{"formula": "GaP", "sg": "P63mc", "case": "on the lattice of InP", "xc": "GFN1-xTB (tight binding)", "lowest optical phonon frequency at Γ (imaginary shown as negative) [1/cm]": 76.43}
{"formula": "W2MoSi6", "sg": "C222", "case": "+0.8% biaxial strain in the (100) plane", "xc": "PBE", "lowest optical phonon frequency at Γ (imaginary shown as negative) [1/cm]": 147.6}
{"formula": "Au2ClBr", "sg": "P3m1", "xc": "PBEsol", "lowest optical phonon frequency at Γ (imaginary shown as negative) [1/cm]": -43.99}
{"formula": "Li2NbBiO6", "sg": "R3", "xc": "SevenNet-0 (machine-learned potential)", "lowest optical phonon frequency at Γ (imaginary shown as negative) [1/cm]": 99.80}